amorphous SiO2 surface carrying 4.1 × 10¹⁴ OH/cm², band of the symmetric C-H stretch of CH2 bonded to C and N (2 modes per cell) at the reacting site after the step O-H* + Hf(NEtMe)4 → O-Hf(NEtMe)3* + HNEtMe, 1.5 nm² surface cell by rev-vdW-DF2 (remark: not checked against measurements; one small patch, and a learned potential made the glass; the product may have lower forms) → integrated IR absorption intensity per cell, polarised along the surface normal 0.1 km/mol
hydrogen-terminated silicon (100)-(2×1) with one hydrogen atom at each end of every dimer, band of the antisymmetric C-H stretch of CH3 bonded to Al (4 modes per cell) at the reacting site after the step Si-H* + AlMe3 → Si-AlMe2* + CH4, 1.2 nm² surface cell by r2SCAN+rVV10 (remark: not checked against measurements; this method's intensities are noisy on Si and Ge, and weak ones by twofold or more; the product may have lower forms) → integrated IR absorption intensity per cell, polarised along the surface normal 19 km/mol
β-phase Si3N4 (0001) surface with areal densities of 6.0 NH2/nm² and 6.0 NH/nm², band of the twist of NH2 bonded to Hf and Si (mixed with the wag of NH2 bonded to Hf and Si; 2 modes per cell) at the reacting site before the step N-HfCl3* + NH3 → N-HfCl2(NH2)* + HCl (earlier: HfCl4 binds at N-H and loses Cl as HCl), 1.5 nm² surface cell by PBEsol (remark: not checked against measurements; rough, from few k-points) → infrared intensity per cell, sum of the two in-plane polarizations 220 km/mol